First-principles data

(S6)(NH3) [P1]; rev-vdW-DF2; magnetic moment per atom: 0.0 Bohr magnetons per atom
FeScF6 [Fm-3m]; r2SCAN; magnetic moment per atom: 0.0 Bohr magnetons per atom